DFT results

| formula | space group | theory | remark | theoretical E_g [eV] |
|---|---|---|---|---|
| Sb2Mn2O7 | Fd-3m | HSE03 | not the ground state | 0.97 |
| Hf3Ta3Al2C4 | P3m1 | DFT (PBEsol) | - | 0.00 |